Calculated properties

At the HSE06 on r2SCAN geometries level, an O atom (bonded to 1 In, 1 Ga and 1 Zn at 1.96 to 2.03 Å) in InGaZnO4 (amorphous, low density, 5.24 g/cm³) (melt-quench model no. 2, without defects) (remark: such values missed their lab check; a learned potential made the glass) shows a ¹⁷O QCC (C_Q) of -3.95 MHz.